{"formula": "Cs7MgTe5F23", "sg": "P-1, no. 2", "case": "(010)-oriented surface", "xc": "r²SCAN+rVV10", "remark": "from the mean of two faces 1.5 eV apart", "ionisation energy I at the semilocal level [eV]": 3.97, "semilocal EA [eV]": 2.01}
{"formula": "Cd3Al2Sn3As8", "sg": "I-43m, no. 217", "xc": "DFT-HSE06", "calculated E_gap [eV]": 0.42}
{"formula": "ordered Hg0.25Zn0.75O", "sg": "I-4m2, no. 119", "xc": "r²SCAN+rVV10", "mean atomic volume [Å³ per atom]": 13.8}
{"formula": "cotunnite-type tin(II) chloride", "sg": "Pnma, no. 62", "case": "(102)-oriented surface", "xc": "r²SCAN+rVV10", "surface formation energy [J/m^2]": 0.22}